Calculations on RuNiCu5Al (Pmm2, No. 25) with SevenNet-l3i5 (machine-learned potential) yield a formation energy of -0.04 eV/atom.
Calculations on Ta8Co (I4/mmm, No. 139) with SevenNet-l3i5 (machine-learned potential) (remark: without LO-TO splitting) yield a highest zone-center phonon frequency of 203 cm-1.